- bare RuAl(110), surface Ru atom (bonded to H, 6 Al and 4 Ru, and to C of the adsorbate; 0.1 Å above the adsorbate-free surface's top heavy atom; one of 2 alike) beside reacted GaMe3 (split into CH3Ga (on Ru), CH3 (on Ru) and CH3 (on Al and Ru)), coverage 1.00 per nm²: r²SCAN ΔSCF on r²SCAN+rVV10 geometries (remark: its lab check passed, but had no case like this; other products may be lower) ΔE_B(Ru 3d5/2) relative to the substrate line 0.10 eV, initial-state contribution to the Ru 3d5/2 core-level shift relative to the substrate peak 0.21 eV, final-state term of ΔE_B(Ru 3d5/2) relative to the substrate peak -0.11 eV